Simulation summary

We ran r²SCAN on the lutetium scandium indium nitride LuScIn2N4 (Cm) and found that its electron effective mass m* is 0.18 m_e.

When Ruddlesden–Popper KLaTiO4 (ε_biax = -1.6% in the (001) plane) is calculated with GGA-PBEsol, the energy relative to the unstrained structure is 4.050 meV/atom and the average of the two in-plane principal stresses (tension taken as positive) is -2.792 GPa.

We ran r2SCAN+D3(BJ) on the sodium yttrium zirconium oxide NaYZr2O6 (Amm2) and found that its volume per atom is 13.8 Å^3/atom.

When Al2O2Te (I4/mmm) is calculated with vdW-DF-cx (remark: doubtful: it includes the strain energy of another functional's geometry), the E_f is -1.84 eV/atom.

We ran RPBE on the magnesium cadmium zinc oxide Mg2CdZnO4 (P4/mmm) (remark: doubtful: it includes the strain energy of another functional's geometry) and found that its E_f is -1.65 eV/atom.

We ran GGA-PBE on strontium copper tungstate (I4/m) (ε_[100] = +3%, uniaxial) (remark: doubtful) and found that its DOS within ~0.2 eV of E_F is 0.166 states/eV per atom and its energy relative to the unstrained structure is 4.075 meV/atom.

When BiRuAl2O6 (R3) is calculated with GGA-PBE (remark: doubtful: it includes the strain energy of another functional's geometry), the E_f is -1.73 eV/atom.

We ran GGA-PBEsol on a sheet of CdBr2 and found that its conduction band minimum below the vacuum level is 3.89 eV.

We ran MACE-MPA-0 (machine-learned potential) on NaSr2O6Cl (Fm-3m) and found that its volume per atom is 12.2 Å^3/atom.

When the cadmium tin oxide CdSnO2 (P4mm) is calculated with HSE06@PBE, the calculated band-gap energy is 1.24 eV.

We ran TPSS on CuSbF4 (R-3m) and found that its E_f is -1.65 eV/atom.

When MgZnGe4O10 (Amm2) is calculated with DFT-LDA, the calculated minimum vertical band gap is 2.029 eV.